Simulation summary

[AM05] MAX-phase GaV2N, uniaxial [0001] strain of +2%: density of states within about 0.2 eV of the Fermi level = 0.797 states/eV per atom